Cd24Zn7TiO32 (space group Cm) by r²SCAN → net spin moment 0.0 μB/atom
NiB (space group Cmcm, orthorhombic), (111) surface plane, non-spin-polarized by r²SCAN → surface energy γ 1.7 J m-2
ZrBi (space group Cmcm, orthorhombic), (010) surface plane by r²SCAN → work function φ 4.3 eV
MgTiNi (space group P4/nmm) by r²SCAN → cell volume per atom 16 Å3/atom
TlP5 (space group Pmc21) by DD-r2SCANH with spin-orbit coupling → DD-r²SCANH direct–fundamental gap difference E_g,dir − E_g 0.11 eV
Ag3AsSe4 (space group Pmn2_1, orthorhombic), (010) surface plane by r2SCAN+rVV10 → IP 5.3 eV
Au7Zn (space group Fm-3m), neutral Zn vacancy by r²SCAN → net moment change per monovacancy (ΔM_vac) 0.00 μB
HgIn2O4 (space group Fd-3m, cubic) by r2SCAN+rVV10 → crystal density 8.29 g/cm^3, formation energy ΔE_cp relative to the most competing phases 25 meV atom⁻¹, crystal binding energy relative to isolated atoms 3.93 eV per atom
KAg2SbS4 (space group I-42m, tetragonal) by r²SCAN → crystal density 4.13 g/cm^3, formation energy ΔE_cp relative to the most competing phases -1 meV atom⁻¹, crystal binding energy relative to isolated atoms 3.11 eV per atom
TlBi2Te4 (space group R-3m) by r2SCAN+rVV10 → cell volume per atom 34 Å3/atom
RbPt5Ge2 (space group P4/mmm) by PBEsol → calculated band-gap energy 0.0 eV
SrHfO3 (space group Pnma, orthorhombic) by a fit to the RPA's screening (on r2SCAN's bands) → reciprocal screening length 1.43 Å⁻¹